MgCdZnS3 (space group R3m) | SevenNet-l3i5+D3(BJ) (machine-learned potential) | volume: 22.2 Å³/atom
Hf2ZrCN2 (space group I4mm) | PBEsol | bulk modulus B: 267 GPa
Mg3BeSTe3 (space group R3m) | PET-OMat-S (machine-learned potential) | volume: 28.3 Å³/atom
Ca2PdAu (space group Fm-3m) | r2SCAN | lattice constant a: 7.117 Å | ρ_calc: 7.068 g cm⁻³ | ⟨dNN⟩: 3.082 Å
YInGaAlAs4 (space group Pm) | optPBE-vdW | direction-averaged hole mass mh (harmonic mean): 0.764 m_e
TaCo2B2 (space group I4/mmm), -2.25% (110) biaxial strain | PBEsol | volume: 9.1 Å³/atom
ScNiCuAl (space group F-43m) | mBEEF | formation enthalpy: -0.55 eV per atom
CoNi3 (space group R-3m), +1.6% (0001) biaxial strain | MACE-MPA-0 (machine-learned potential) | strain energy per atom: 7.253 meV atom⁻¹ | average in-plane stress (tensile positive): 6.367 GPa